ScAlNb2O8 (Cm), neutral O vacancy (site 8 of 8), 36-atom cell / DFT-PBEsol / calculated largest energy gap near the Fermi level: 2.529 eV / calculated gap between the highest occupied and lowest unoccupied levels: 0.737 eV
(001) CoGa2Al6 surface (Immm), film 12.5 angstroms in thickness / DFT (LDA) (remark: doubtful: it includes the strain energy of another functional's geometry) / surface formation energy: 1.1 J/m²